compound; symmetry; system; method; remark; result
beta-AgGaO₂; -; +1% biaxial strain in the (100) plane, other dimensions held; TM; doubtful: the gap is so narrow that the bands may be inverted; hole mass (harmonic mean over directions) 4.467 m_e
Zn₂Sb₂O₇; No. 12; +2.4% uniaxial strain along [001]; r2SCAN; -; "hole mass (harmonic mean over directions) 2.950 m_e; energy relative to the unstrained cell 0.590 meV/atom; uniaxial stress, positive in tension 0.957 GPa"
BaCaSn2O6; R32; -; TASK; -; hole mass (harmonic mean over directions) 1.826 m_e
InPS₂Se₂; No. 1; -; rev-vdW-DF2; doubtful; hole mass (harmonic mean over directions) 0.754 m_e
Hf₂Sn₃S₄Se₆; No. 156; +0.75% biaxial strain in the (0001) plane; LDA; -; hole mass (harmonic mean over directions) 0.268 m_e
Cd₂Pb₂Se₃Te; No. 156; -; TASK; -; "hole mass (harmonic mean over directions) 0.417 m_e; median energy of the optical transitions 5.362 eV"
ZrSnS2Se2; P3m1; -1.2% biaxial strain in the (0001) plane; rev-vdW-DF2; -; "hole mass (harmonic mean over directions) 0.304 m_e; energy relative to the unstrained cell 3.212 meV/atom; mean in-plane stress, positive in tension -1.740 GPa"
Cu₂CaGeS₂Te₂; No. 1; -; r2SCAN; -; hole mass (harmonic mean over directions) 0.381 m_e
ZnGaAlS₄; No. 82; at 2 GPa; PBEsol; -; hole mass (harmonic mean over directions) 0.479 m_e
CuNb₂O₆; No. 12; -; LDA+U; "not the ground state; doubtful"; hole mass (harmonic mean over directions) 1.706 m_e
Ag₃NbSe₂Te₂; No. 42; -; HSE06; doubtful; hole mass (harmonic mean over directions) 0.518 m_e
Cu₂AlGaSSe₃; No. 1; -; PBEsol; -; "hole mass (harmonic mean over directions) 0.282 m_e; shear modulus (Hill average) 31.63 GPa; Young's modulus (Hill average) 83.31 GPa; Poisson's ratio (Hill average) 0.317; longitudinal speed of sound in a polycrystal 4.872 km/s"